First-principles data

tetragonal Ag₂HgSnTe₄ (I4̄2m, no. 121) was studied in HSE06, where its theoretical direct band gap equals 0.27 eV.
Within r2SCAN, the (111) surface of cubic Sc2O3 (Ia-3) is found to have an electron affinity at the semilocal level of 2.32 eV and an E_vac − E_VBM (semilocal DFT) of 6.76 eV.
trigonal CaN₂Zn₂ (P3̄m1, no. 164) was studied in r2SCAN, where its bulk modulus K equals 135 GPa.
A (001) slab of orthorhombic CuGeHf (Pnma, no. 62) was studied in r2SCAN, where its workfunction equals 4.54 eV.
Within HSE06, monoclinic Au₅GeO₄ (P2₁/c, no. 14) is found to have a theoretical direct band gap of 0.99 eV, a theoretical SOC-corrected band gap of 0.79 eV, a density of 11.78 g/cm3 and a ΔE vs. competing phases of 274 meV/atom.
orthorhombic Co₂InTb₂ (Cmmm, no. 65) was studied in r2SCAN (remark: 4f moments left out), where its magnetic moment equals 0.00 μB/atom.
A (101̄1) slab of trigonal AlGeMo (P3₂12, no. 153) was studied in r2SCAN, where its surface energy σ equals 1.98 J/m^2.
orthorhombic Ga₃Ti₂Zn (Cmmm, no. 65) was studied in r2SCAN, where its elastic shear modulus equals 79 GPa and its E-modulus equals 195 GPa.